Crystal	Symmetry	System	Method	Remark	Result
In-Zn-O in the amorphous phase (In:Zn at. ratio 2:1)	-	In atom (bonded to 6 O at 2.10 to 2.50 Å), defect-free, melt-quenched sample 5	DFT-r2SCAN	such values missed their lab check, which had only other elements; a learned potential made the glass	¹¹⁵In quadrupolar coupling constant C_Q -225 MHz; electric-field-gradient (EFG) asymmetry η 0.65
In-Ga-O in the amorphous phase (In:Ga at. ratio 3:1)	-	O atom (bonded to 4 In; 2.64 Å from the defect) at interstitial H (charge -1; as H on metal; nearest metals In at 1.8 Å, In at 1.9 Å, In at 3.0 Å, In at 3.1 Å and In at 3.1 Å)	LAK on r2SCAN geometries	such values missed their lab check; a learned potential made the glass; usually not the lowest form at this charge	¹⁷O NMR quadrupolar coupling parameter C_Q -2.26 MHz
baddeleyite-type hafnia	-	defect pair of a vacancy on the O sublattice and Lu replacing Hf (V_O–Lu_Hf), O site, CN = 3 (Hf), d_avg = 2.08 Å, M = 1 μB (q = 0), 0 μB (q = -1)	HSE06 + one-dimensional multiphonon theory	such values missed their lab check badly, and real capture can be far faster	electron capture cross-section σ_n at 300 K via direct multiphonon emission, defect charge q = 0 before capture 3.5e-16 cm²; electron capture cross-section σ_n at 150 K via direct multiphonon emission, defect charge q = 0 before capture 4.4e-16 cm²; electron capture cross-section σ_n at 450 K via direct multiphonon emission, defect charge q = 0 before capture 3e-16 cm²; direct multiphonon electron capture coefficient at 300 K for the defect in charge state 0 3.2e-09 cm³/s; activation energy of the electron capture cross-section near 300 K, charge state 0 -0.01 eV
pristine Ir(111)	-	band of the C-C stretch of CH bonded to two C and Ru (mixed with the bend of CH bonded to two C and Ru; the lower in wavenumber of 2 such; 5 modes per cell) at the reacting site after the step Ru(EtCp)2 → C14H17Ru* + H* (Ru(EtCp)2 dissociates at a C-H bond of an ethyl's CH3), cell area 1.0 nm²	r2SCAN+rVV10	such values missed their lab check in r2SCAN+rVV10; the product may have lower forms	harmonic wavenumber of the lowest mode in the band 1349 cm⁻¹; harmonic wavenumber of the highest mode in the band 1410 cm⁻¹
In-Ga-O in the amorphous phase (In:Ga at. ratio 1:5)	-	Ga atom (bonded to 4 O; 3.63 Å from the defect) (the higher in shift of 2 such) at an O vacancy holding one H (charge -1; as H on metal; the missing O was bonded to 3 Ga; nearest metals Ga at 1.6 Å, Ga at 1.8 Å, Ga at 2.5 Å, Ga at 3.4 Å and Ga at 3.6 Å)	DFT-r2SCAN	not checked against measurements; a learned potential made the glass; metals trap two of the electrons, and in HSE06 such forms are almost never as stable as charge +1; without the cell's charged background, about 0.2 eV higher per unit of positive charge; with the core hole its sign may differ	initial-state Ga 1s core-level shift (CLS) from the mean Ga binding energy in the defect-free film 0.20 eV; Ga 1s binding energy shift without final-state effects, relative to the same atom in the absence of the defect -0.05 eV
gas-phase protolysis Ni(tmeda)Cl2 + H2O2 → Ni(tmeda)(OOH)Cl + HCl	-	tmeda: tetramethylethylenediamine	collision-limit rate theory on ωB97M-V//ωB97X-D3(BJ)	this method missed its lab check on rates; no saddle was found, and the real rate may be far lower	upper-bound log₁₀[k_∞(100 °C)/(cm³ molec⁻¹ s⁻¹)] -20.5; upper-bound log₁₀[k_∞(200 °C)/(cm³ molec⁻¹ s⁻¹)] -18.3; upper-bound log₁₀[k_∞(300 °C)/(cm³ molec⁻¹ s⁻¹)] -16.8; upper-bound log₁₀[k_∞(400 °C)/(cm³ molec⁻¹ s⁻¹)] -15.8
corundum (aluminum oxide)	-	defect pair of La replacing Al and Ge replacing Al (La_Al–Ge_Al), charge 0, spin 1/2, about C1 symmetry, nucleus: Ge with 6 O at 1.94 to 2.15 Å, part of the defect and with the most spin	DD-PBE0 on HSE06 geometries	this charge is never the stable one; the isotropic part lacks core polarization	isotropic component of the germanium-73 hyperfine tensor -1539 MHz; anisotropic ⁷³Ge hyperfine coupling constant b (A∥ = a + 2b) -3.60 MHz
otherwise H-saturated Si(110)	-	reaction SiHCl3(g) → SiCl3* + H* (dissociative adsorption) at two top atoms that face each other across a trough (bare Si and bare Si), 1.25 nm² surface cell	r2SCAN+rVV10	-	d(Si-Si) of the new bond, product 2.36 Å; formed H-Si bond length in the final state (FS) 1.49 Å
Langmuir–Hinshelwood step NH3* + F* → NH2* + HF* on the (0001) surface of Ru precovered with 11.8 F per nm²	-	surface cell area 1.02 nm²	RPBE//rev-vdW-DF2	it binds differently on the clean surface	ΔΔE_TS (covered − clean, each vs. gas phase) 0.92 eV
clean Ge(100)-p(2×2) with buckled dimers	-	C atom (bonded to 2 O and C, and to Ge of the surface) of intact adsorbed CF3COOH, θ = 0.78 nm⁻²	HSE06 ΔSCF on r2SCAN+rVV10 geometries	-	C 1s binding energy (referenced to the vacuum level of the adsorbate-free surface, calibrated to one measured line) 291.61 eV
O vacancy decorated with NH near the interface of amorphous HfO2 on amorphous InGa3Zn2O8	-	0.2 Å from interface 1 on the amorphous HfO2 side	DFT-HSE06	one site in one model; the glass itself may hold the carrier; the passivant doesn't stay bonded at the defect; includes a wider rearrangement of the stack; this method missed its lab check	E_t − E_v (+5/+4), a-InGa3Zn2O8 1.88 eV; E_t − E_v (+4/0), a-InGa3Zn2O8 2.69 eV
AlAs	F-43m	perfect screw dislocation, Burgers vector 1/2⟨110⟩, line along ⟨110⟩, lowest core structure found, dipole array with cores 19 Å apart	HSE06 on r2SCAN geometries	not checked against measurements; a split core, whose energy depends on the cell; the lowest core is split in two, so its energy depends on the cell	E_core + E_el per unit length, mean of two different cores 0.763 eV/Å